{"formula": "C", "sg": "P6_3/mmc", "case": "graphite-like structure, under pure shear stress on (10-10) along [-12-10]", "xc": "r2SCAN+rVV10", "remark": "past the first instability in r2SCAN+rVV10", "minimum C–C distance at maximum stress among atoms that are neighbors in the unstrained crystal [Å]": 1.31, "largest separation of initially neighboring carbon atoms at the highest stress reached [Å]": 1.61}